Calculated properties

According to r2SCAN+rVV10, NaPd2Se3 in P-3m1 has a theoretical band gap of 0.59 eV.
At the HSE level, MgSeO4 in Cmcm shows a theoretical lowest direct bandgap of 5.43 eV.
According to r2SCAN+rVV10, IrPrCl in R3̄m, No. 166 has a ρ_calc of 7.96 g/cm3, an energy relative to the most stable decomposition products of 48 meV/atom and a DOS at the Fermi level of 0.34 per eV per atom.
According to r²SCAN, Mn3Fe in Pmmm has a highest magnetic moment on any atom of 3.63 μ_B, a magnetic polarization J of 1.22 T and an absolute value of the spin polarization at E_F of 34 %.